Simulation summary

## Ca2CuNiN2 (Pmmm)
r2SCAN results
ρ(300 K) for 8 nm × 8 nm wire (r2SCAN, SOC-corrected where applicable): 3.7 μΩ-cm
Drude relaxation time at room temperature (r2SCAN, with any spin-orbit correction): 120.1 fs
r2SCAN Ziman electron-phonon resistivity at 77 K, SOC-corrected where applicable: 0.30 μΩ-cm
plasma frequency (r2SCAN, with any SOC correction): 3.24 eV
relative increase in electron-phonon resistivity with temperature at room temperature in r²SCAN (spin-orbit correction included, if any): 0.451 % per K
r2SCAN electrical resistivity anisotropy ratio (max/min, including any SOC correction): 106.99

## LaRh3B2 (P6/mmm)
r2SCAN results
ρ(300 K) for 8 nm × 8 nm wire (r2SCAN, SOC-corrected where applicable): 18.4 μΩ-cm
Drude relaxation time at room temperature (r2SCAN, with any spin-orbit correction): 5.8 fs
r2SCAN Ziman electron-phonon resistivity at 77 K, SOC-corrected where applicable: 5.60 μΩ-cm
plasma frequency (r2SCAN, with any SOC correction): 5.16 eV
phonon-limited (1/ρ)(dρ/dT) at room temperature: 0.372 % per K
r2SCAN electrical resistivity anisotropy ratio (max/min, including any SOC correction): 4.39

## Li2Pd2Si (Fddd)
r2SCAN results
ρ(300 K) for 8 nm × 8 nm wire (r2SCAN, SOC-corrected where applicable): 25.7 μΩ-cm
Drude relaxation time at room temperature (r2SCAN, with any spin-orbit correction): 13.2 fs
electron-phonon resistivity at 77 K in the Ziman approximation: 2.31 μΩ-cm
plasma frequency (r2SCAN, with any SOC correction): 4.91 eV
relative increase in electron-phonon resistivity with temperature at room temperature in r²SCAN (spin-orbit correction included, if any): 0.376 % per K
r2SCAN electrical resistivity anisotropy ratio (max/min, including any SOC correction): 1.23

## MgZr5N6 (C2/m)
r2SCAN results
ρ(300 K) for 8 nm × 8 nm wire (r2SCAN, SOC-corrected where applicable): 34.9 μΩ-cm
Drude relaxation time at room temperature (r2SCAN, with any spin-orbit correction): 6.4 fs
electron-phonon resistivity at 77 K in the Ziman approximation: 1.92 μΩ-cm
plasma frequency (r2SCAN, with any SOC correction): 5.70 eV
relative increase in electron-phonon resistivity with temperature at room temperature in r²SCAN (spin-orbit correction included, if any): 0.441 % per K
r2SCAN electrical resistivity anisotropy ratio (max/min, including any SOC correction): 1.69

## La4Co (I41/amd)
r2SCAN results
ρ(300 K) for 8 nm × 8 nm wire (r2SCAN, SOC-corrected where applicable): 188.7 μΩ-cm
τ_Drude(300 K): 3.83 fs
r2SCAN Ziman electron-phonon resistivity at 77 K, SOC-corrected where applicable: 44.21 μΩ-cm
r2SCAN plasma frequency: 2.56 eV
relative increase in electron-phonon resistivity with temperature at room temperature in r²SCAN (spin-orbit correction included, if any): 0.339 % per K
r2SCAN electrical resistivity anisotropy ratio (max/min, including any SOC correction): 1.78

## Pr2Rh2Ge (C2/c)
r2SCAN results
ρ(300 K) for 8 nm × 8 nm wire (r2SCAN, SOC-corrected where applicable): 118.2 μΩ-cm
Drude relaxation time at room temperature (r2SCAN, with any spin-orbit correction): 4.3 fs
r2SCAN Ziman electron-phonon resistivity at 77 K, SOC-corrected where applicable: 30.63 μΩ-cm
plasma frequency (r2SCAN, with any SOC correction): 2.78 eV
relative increase in electron-phonon resistivity with temperature at room temperature in r²SCAN (spin-orbit correction included, if any): 0.344 % per K
ρ_max/ρ_min over crystal directions: 2.02

## Y5Se4S (I4/mmm)
r2SCAN results
ρ(300 K) for 8 nm × 8 nm wire (r2SCAN, SOC-corrected where applicable): 53.9 μΩ-cm
Drude relaxation time at room temperature (r2SCAN, with any spin-orbit correction): 3.8 fs
r2SCAN Ziman electron-phonon resistivity at 77 K, SOC-corrected where applicable: 10.36 μΩ-cm
plasma frequency (r2SCAN, with any SOC correction): 5.10 eV
phonon-limited (1/ρ)(dρ/dT) at room temperature: 0.346 % per K
r2SCAN electrical resistivity anisotropy ratio (max/min, including any SOC correction): 2.26

## V3GaC (Cmcm)
r2SCAN results
ρ(300 K) for 8 nm × 8 nm wire (r2SCAN, SOC-corrected where applicable): 70.3 μΩ-cm
Drude relaxation time at room temperature (r2SCAN, with any spin-orbit correction): 9.2 fs
r2SCAN Ziman electron-phonon resistivity at 77 K, SOC-corrected where applicable: 8.25 μΩ-cm
plasma frequency (r2SCAN, with any SOC correction): 2.72 eV
relative increase in electron-phonon resistivity with temperature at room temperature in r²SCAN (spin-orbit correction included, if any): 0.393 % per K
ρ_max/ρ_min over crystal directions: 2.04

## ScIn2S4 (R-3m)
r2SCAN results
ρ(300 K) for 8 nm × 8 nm wire (r2SCAN, SOC-corrected where applicable): 278.2 μΩ-cm
Drude relaxation time at room temperature (r2SCAN, with any spin-orbit correction): 3.3 fs
electron-phonon resistivity at 77 K in the Ziman approximation: 59.29 μΩ-cm
plasma frequency (r2SCAN, with any SOC correction): 2.23 eV
relative increase in electron-phonon resistivity with temperature at room temperature in r²SCAN (spin-orbit correction included, if any): 0.351 % per K
r2SCAN electrical resistivity anisotropy ratio (max/min, including any SOC correction): 1.90

## Ni2AlGe3 (C222_1)
r2SCAN results
ρ(300 K) for 8 nm × 8 nm wire (r2SCAN, SOC-corrected where applicable): 29.5 μΩ-cm
Drude relaxation time at room temperature (r2SCAN, with any spin-orbit correction): 20.1 fs
r2SCAN Ziman electron-phonon resistivity at 77 K, SOC-corrected where applicable: 1.80 μΩ-cm
plasma frequency (r2SCAN, with any SOC correction): 4.28 eV
relative increase in electron-phonon resistivity with temperature at room temperature in r²SCAN (spin-orbit correction included, if any): 0.372 % per K
r2SCAN electrical resistivity anisotropy ratio (max/min, including any SOC correction): 3.50

## V3Mo2Ru (Cmmm)
r2SCAN results
ρ(300 K) for 8 nm × 8 nm wire (r2SCAN, SOC-corrected where applicable): 20.1 μΩ-cm
τ_Drude(300 K): 14.8 fs
r2SCAN Ziman electron-phonon resistivity at 77 K, SOC-corrected where applicable: 0.93 μΩ-cm
r2SCAN plasma frequency: 5.77 eV
relative increase in electron-phonon resistivity with temperature at room temperature in r²SCAN (spin-orbit correction included, if any): 0.393 % per K
r2SCAN electrical resistivity anisotropy ratio (max/min, including any SOC correction): 1.01

## SrCa2Ga2Si2 (Immm)
r2SCAN results
ρ(300 K) for 8 nm × 8 nm wire (r2SCAN, SOC-corrected where applicable): 45.7 μΩ-cm
Drude relaxation time at room temperature (r2SCAN, with any spin-orbit correction): 14.7 fs
r2SCAN Ziman electron-phonon resistivity at 77 K, SOC-corrected where applicable: 7.61 μΩ-cm
plasma frequency (r2SCAN, with any SOC correction): 2.70 eV
relative increase in electron-phonon resistivity with temperature at room temperature in r²SCAN (spin-orbit correction included, if any): 0.361 % per K
ρ_max/ρ_min over crystal directions: 8.60

## Sr2PdIn3 (Cm)
r2SCAN results
ρ(300 K) for 8 nm × 8 nm wire (r2SCAN, SOC-corrected where applicable): 44.6 μΩ-cm
Drude relaxation time at room temperature (r2SCAN, with any spin-orbit correction): 15.4 fs
r2SCAN Ziman electron-phonon resistivity at 77 K, SOC-corrected where applicable: 6.49 μΩ-cm
plasma frequency (r2SCAN, with any SOC correction): 3.24 eV
relative increase in electron-phonon resistivity with temperature at room temperature in r²SCAN (spin-orbit correction included, if any): 0.342 % per K
ρ_max/ρ_min over crystal directions: 2.91

## Sc4ZrN4 (I4/m)
r2SCAN results
ρ(300 K) for 8 nm × 8 nm wire (r2SCAN, SOC-corrected where applicable): 47.7 μΩ-cm
Drude relaxation time at room temperature (r2SCAN, with any spin-orbit correction): 16.3 fs
r2SCAN Ziman electron-phonon resistivity at 77 K, SOC-corrected where applicable: 1.32 μΩ-cm
plasma frequency (r2SCAN, with any SOC correction): 3.33 eV
phonon-limited (1/ρ)(dρ/dT) at room temperature: 0.485 % per K
r2SCAN electrical resistivity anisotropy ratio (max/min, including any SOC correction): 1.65

## Ca3Ni6RuB2 (R-3m)
r2SCAN results
ρ(300 K) for 8 nm × 8 nm wire (r2SCAN, SOC-corrected where applicable): 40.0 μΩ-cm
Drude relaxation time at room temperature (r2SCAN, with any spin-orbit correction): 11.4 fs
r2SCAN Ziman electron-phonon resistivity at 77 K, SOC-corrected where applicable: 6.77 μΩ-cm
plasma frequency (r2SCAN, with any SOC correction): 3.04 eV
relative increase in electron-phonon resistivity with temperature at room temperature in r²SCAN (spin-orbit correction included, if any): 0.376 % per K
ρ_max/ρ_min over crystal directions: 1.98

## Ti3ZnN (Cmcm)
r2SCAN results
ρ(300 K) for 8 nm × 8 nm wire (r2SCAN, SOC-corrected where applicable): 28.9 μΩ-cm
Drude relaxation time at room temperature (r2SCAN, with any spin-orbit correction): 10.5 fs
electron-phonon resistivity at 77 K in the Ziman approximation: 4.48 μΩ-cm
plasma frequency (r2SCAN, with any SOC correction): 3.25 eV
relative increase in electron-phonon resistivity with temperature at room temperature in r²SCAN (spin-orbit correction included, if any): 0.401 % per K
r2SCAN electrical resistivity anisotropy ratio (max/min, including any SOC correction): 6.02